r2SCAN+rVV10 run on CaS(100) [Fm-3m]/SrO(100) [Fm-3m] junction finished: ideal work of separation = 0.450 J m-2, shortest nearest-neighbor distance across the interface = 2.30 Å, potential step due to the interface dipole = 0.976 eV
r2SCAN+rVV10 run on F-43m SiGe(110) on F-43m HoAuSn(110) finished: ideal work of separation = 2.04 J m-2, shortest nearest-neighbor distance across the interface = 2.47 Å, potential step due to the interface dipole = 1.03 eV
r2SCAN+rVV10 run on Au(110) [Fm-3m]/SiGe(110) [F-43m] junction (remark: this method failed a lab check: work of separation) finished: ideal work of separation = 2.22 J m-2
r2SCAN+rVV10 run on Tl2BeF4(001) [Pnma]/CuGaSe2(110) [I-42d] junction finished: ideal work of separation = 0.375 J m-2, shortest nearest-neighbor distance across the interface = 1.92 Å, potential step due to the interface dipole = -1.04 eV
r2SCAN+rVV10 run on Ni2Si(100) [Pnma]/Al(111) [Fm-3m] junction finished: ideal work of separation = 3.56 J m-2, shortest nearest-neighbor distance across the interface = 2.30 Å, ΔΦ (Ni2Si relative to Al) = 0.444 eV
r2SCAN+rVV10 run on KMgH3(100) [Pm-3m]/ZnIn2Se4(100) [I-4] junction finished: ideal work of separation = 0.337 J m-2, shortest nearest-neighbor distance across the interface = 1.47 Å, potential step due to the interface dipole = -2.36 eV
r2SCAN+rVV10 run on Ba3As2O8(01-12) [R-3m]/AgCuS(110) [Cmcm] junction, coincidence cell 2 finished: ideal work of separation = 0.757 J m-2, shortest nearest-neighbor distance across the interface = 1.93 Å, potential step due to the interface dipole = -1.26 eV
r2SCAN+rVV10 run on AgAlSe2(103) [I-42d]/MoTe2(0001) [P6_3/mmc] junction, coincidence cell 2 finished: ideal work of separation = 0.242 J m-2, shortest nearest-neighbor distance across the interface = 2.87 Å, potential step due to the interface dipole = 0.321 eV
r2SCAN+rVV10 run on RuTe2(100) [Pa-3]/SnO2(110) [P4_2/mnm] junction finished: ideal work of separation = 1.19 J m-2, shortest nearest-neighbor distance across the interface = 2.49 Å, potential step due to the interface dipole = -1.78 eV
r2SCAN+rVV10 run on IrGe4(0001) [P3_121]/BaSiO3(001) [P2_12_12_1] junction (remark: this method failed a lab check: work of separation) finished: ideal work of separation = 0.836 J m-2
r2SCAN+rVV10 run on I4/mcm Ta5Ge3(101) on Fm-3m Ag(111) finished: ideal work of separation = 2.39 J m-2, shortest nearest-neighbor distance across the interface = 2.66 Å, ΔΦ (Ta5Ge3 relative to Ag) = -0.289 eV
r2SCAN+rVV10 run on Fd-3m LaPt2(100) on I41/amd TiO2(112) (remark: this method failed a lab check: work of separation) finished: ideal work of separation = 1.72 J m-2